First-principles data

Formula & Case & Functional & Effective coordination number of C & Mean bond length of C [Å] \\
\hline
layered hexagonal (held flat) AlN with Si on 8.33% of the cation sites and C on 8.33% of the anion sites & stress-free, one quasi-random Al44Si4C4N44 cell & r2SCAN+rVV10 & 4.6 & 1.929 \\